r²SCAN+rVV10 gives RuO4 on the unhydroxylated clean wz-ZnO(10-10) surface (molecular adsorption, coverage 0.75 nm⁻²) (remark: the gap nearly closes, so it's sensitive to the cell and method) a d_min(O_ads-Zn_surf) of 2.04 angstrom and a largest change in Ru–O bond distance upon adsorption of 0.047 angstrom.